Computed values

## SnAu2Mg (P4/mmm, tetragonal), substitutional Li impurity at the Au site, 1 in 16
HSE results
energy of substitution: -0.34 eV